Calculated properties

Compound  Symmetry  Case  Method  Result
A15 Ti3Ir  Pm-3n  -  LDA  density of states within about 0.4 eV of the Fermi level 1.321 states/eV per atom
Ti4CN  Cmmm  neutral Ti vacancy (next to 1 C and 2 N), 24-atom cell  LDA  density of states within about 0.4 eV of the Fermi level 0.706 states/eV per atom
IrPt3Si4  Pm  Ga-for-Si substitution (site 1 of 4), 6.25% Ga substitution  PBE  density of states within about 0.4 eV of the Fermi level 0.227 states/eV per atom
ordered PtSe1.5Te0.5  P3m1  I-for-Se substitution (site 2 of 3), 16.7% I substitution  optB88-vdW  density of states within about 0.4 eV of the Fermi level 0.423 states/eV per atom
tetragonal WSi2  -  Zr-for-W substitution, 1 of 9 replaced  PBE  density of states within about 0.4 eV of the Fermi level 0.209 states/eV per atom
TiVO4  Cmmm  -  LAK  density of states within about 0.4 eV of the Fermi level 0.308 states/eV per atom; spin polarisation near the Fermi level 99.75 %; largest spin moment on one atom 1.026 μB
rock salt HfN  Fm-3m  -  r2SCAN  density of states within about 0.4 eV of the Fermi level 0.276 states/eV per atom
TaSiC2  P3m1  Sb-for-Ta substitution (site 1 of 2), 1 of 8 replaced  PBE  density of states within about 0.4 eV of the Fermi level 0.309 states/eV per atom